{"compound": "GaAs", "system": "Be_Ga-As_Ga, q = -1, point group Cs", "method": "RPBE at r2SCAN's lattice", "Be–As separation averaged over 4 neighbours of the defect's beryllium atom (64-site supercell, single-k-point sampling) [Å]": 2.271}